[r²SCAN molecular dynamics] GaN(10-10), with one OH on each top Ga and one H on each top N, recoil ejection of Ga(OH) from the surface, kick along the outward normal to the group Ga(OH) as a whole, which has 3 Ga-N bonds to the surface and whose Ga lies 2.15 Å below the highest atom, 0.99 nm² cell at 0 K, one trajectory after a recoil of 12.06 eV: increase in potential energy at t = 10.3 fs = 1.25 eV, increase in potential energy at t = 20.8 fs = 3.47 eV, increase in potential energy at t = 34.3 fs = 6.09 eV, increase in potential energy at t = 50.8 fs = 7.61 eV, increase in potential energy at t = 73.3 fs = 9.00 eV, increase in potential energy at t = 103.3 fs = 8.60 eV
[r²SCAN molecular dynamics] monolayer of MoS2, then modified (S replaced by Cl: 2.9 per nm²), recoil ejection of MoCl from the surface, kick along the outward normal to the group MoCl as a whole with ligands that it shared with its neighbours, which has 4 Mo-S, 1 Mo-Cl and 2 Cl-Mo bonds to the surface and whose Mo lies 1.90 Å below the highest atom, 1.40 nm² cell at 0 K, one trajectory after a recoil of 14.76 eV: increase in potential energy at t = 125.67 fs = 8.69 eV, increase in potential energy at t = 151.87 fs = 8.91 eV, increase in potential energy at t = 183.35 fs = 9.17 eV, increase in potential energy at t = 230.36 fs = 10.15 eV, increase in potential energy at t = 287.92 fs = 10.56 eV, increase in potential energy at t = 351.61 fs = 10.52 eV
[r²SCAN molecular dynamics] tungsten (110) after deposition of 14.2 F per nm² onto the bare surface, one impact of a neutral 25 eV Ar atom, incidence along the normal, b = 1.27 Å to F at height 1.6 Å above the top and b = 1.48 Å to F at height 1.6 Å above the top, aimed 0.1 Å from the highest W atom, slab at 0 K, depths referenced to the host's highest atom, positive below, negative above (remark: one trajectory, not a mean): increase in potential energy at t = 1.2 fs = -0.02 eV, increase in potential energy at t = 7.1 fs = 0.15 eV, increase in potential energy at t = 13 fs = 1.70 eV, increase in potential energy at t = 20.4 fs = 8.17 eV, increase in potential energy at t = 31.1 fs = 17.10 eV, increase in potential energy at t = 35.6 fs = 14.26 eV
[r²SCAN molecular dynamics] bare monoclinic HfO2(-111), one impact of a neutral 25 eV He atom, incident along the normal, on a line that passes 0.80 Å from O 1.2 Å below the top and 1.59 Å from Hf 1.2 Å below the top, slab at 0 K, depths below the host's highest atom, negative above it (remark: the total energy wasn't well conserved; one trajectory, not a mean): increase in potential energy at t = 319.2 fs = 9.88 eV
[r²SCAN molecular dynamics] reorganized amorphous Si3N4 network with fluorine and NH present, one impact of a neutral 25 eV Ne atom, θ = 0°, impact point 0.1 Å from the uppermost Si atom, impact parameter 0.69 Å to an F at +0.6 Å and 0.10 Å to an Si at −0.8 Å relative to the top, Ts = 0 K, depth positive below the highest host atom, negative above (remark: one trajectory, not a mean; a learned potential made the glass): increase in potential energy at t = 249.1 fs = 11.30 eV
[r²SCAN molecular dynamics] initially bare TiN(100), then modified (N replaced by 3 F: 1.4 per nm²), recoil ejection of F from the surface, kick along the outward normal to the F atom, which has 5 F-Ti bonds to the surface and lies 2.01 Å below the highest atom, 0.71 nm² cell at 0 K, one trajectory after a recoil of 9.946 eV: increase in potential energy at t = 5.41 fs = 0.50 eV, increase in potential energy at t = 11.08 fs = 1.88 eV, increase in potential energy at t = 16.33 fs = 3.33 eV, increase in potential energy at t = 23.67 fs = 3.84 eV, increase in potential energy at t = 32.08 fs = 3.87 eV, increase in potential energy at t = 39.88 fs = 4.40 eV
[r²SCAN molecular dynamics] amorphous Al2O3 bearing OH, reconstructed and then loaded with 7.2 HF per square nanometre, recoil ejection of AlF2 from the surface, AlF2 launched outward along the surface normal with 11.28 eV, all its atoms moving at one velocity, 1 Al-O and 2 Al-F surface bonds, Al 1.99 Å below the highest atom, 1.11 nm² cell at 0 K, single run (remark: may be off, as the trajectory didn't conserve energy well; a learned potential made the glass): increase in potential energy at t = 104.8 fs = 6.55 eV, increase in potential energy at t = 125.8 fs = 6.62 eV, increase in potential energy at t = 149.8 fs = 5.74 eV, increase in potential energy at t = 173.54 fs = 6.19 eV
[r²SCAN molecular dynamics] dimerized Si(100) (2×1) with a single Cl chemisorbed on every dimer atom, one impact of a neutral 75 eV Ar atom, impinging along the normal, 0.1 Å off the middle of the widest gap between top atoms, lateral distances 1.90 Å to Si sitting 1.2 Å below the top and 0.15 Å to Si sitting 2.5 Å below the top, 0 K slab, depths referenced to the host's top atom (positive below, negative above) (remark: one trajectory, not a mean): increase in potential energy at t = 21.3 fs = 1.27 eV, increase in potential energy at t = 24.7 fs = 3.37 eV, increase in potential energy at t = 33.9 fs = 34.83 eV, increase in potential energy at t = 44.3 fs = 9.74 eV, increase in potential energy at t = 187.4 fs = 16.68 eV, increase in potential energy at t = 355.4 fs = 15.00 eV